Computed values

r²SCAN ΔSCF on r²SCAN+rVV10 geometries run on dried amorphous SiO2, with strained, exposed Si and 1.4 free OH per nm², surface O atom (bonded to 2 Si, and to Hf of the adsorbate; 1.0 Å below the adsorbate-free surface's top heavy atom; one of 2 alike) beside intact adsorbed HfF4, coverage 0.69 per nm² (remark: its lab check passed, but had no case like this; one small patch, and a learned potential made the glass; the surface is metastable, as it has a lower form; partly dissociated, with a bond stretched by over 18%; at best metastable, as a reacted form is lower) finished: O 1s XPS binding energy referred to the vacuum level of the surface before adsorption and calibrated to a single measured peak = 537.88 eV, O 1s chemical shift referenced to the substrate's own O 1s line = -0.29 eV, ΔBE_initial(O 1s) vs. substrate peak = 0.05 eV, final-state relaxation term in BE(O 1s) − BE(substrate O 1s) = -0.34 eV